crystal; space group; system; method; HSE06 BTE lattice thermal conductivity κL in the best-conducting direction at 300 K [W/(m·K)]; HSE06-BTE average κ_lat at 300 K with no isotope scattering [W/(m·K)]; τ_4ph⁻¹/τ_tot⁻¹ for heat-carrying phonons at T = 300 K (HSE06, Boltzmann equation) [%]; Λ at κ_cum/κL = 0.5 (HSE06 phonon BTE, 300 K) [nm]; lattice contribution to the a-axis thermal conductivity at 300 K (HSE06 + BTE) [W/(m·K)]; phononic thermal conductivity κph parallel to the crystallographic b axis at 300 K from the BTE at the HSE06 level [W/(m·K)]
Cu6GeO22Ta6Ti; No. 148; temperature: 300; HSE; 1.54; 1.47; 27.0; 1.6; 1.43; 1.43